DFT results

- Na4ZnAs2 [No. 166]: vdW-DF-cx (remark: doubtful: it includes the strain energy of another functional's geometry) formation energy per atom -0.40 eV/atom
- PbGe4S3Te2 [No. 107]: SevenNet-0 (machine-learned potential) formation energy per atom -0.20 eV/atom
- WC-type zirconium monotelluride: RPA@r2SCAN formation energy per atom -1.06 eV/atom
- K2CdSnI6 [No. 146]: r²SCAN formation energy per atom -1.17 eV/atom
- Ti4MnCu3 [P4/mmm]: HSE06 (remark: doubtful: it includes the strain energy of another functional's geometry) formation energy per atom 0.04 eV/atom
- AgGa [No. 221]: RPA@PBEsol (remark: doubtful: it includes the strain energy of another functional's geometry) formation energy per atom 0.10 eV/atom
- MgZn3Se3Te [R3m]: r²SCAN formation energy per atom -0.90 eV/atom
- WAl3 [I4/mmm]: LAK formation energy per atom -0.12 eV/atom
- AgAsF4 [P4/mmm]: PBEsol formation energy per atom -1.49 eV/atom
- Mg3CuO4 [R-3m]: r²SCAN formation energy per atom -2.39 eV/atom
- Eu3Zn6Al3SiGe2 [No. 5]: PBEsol formation energy per atom -0.45 eV/atom
- MgGa2Te4 [No. 97]: LDA formation energy per atom -0.31 eV/atom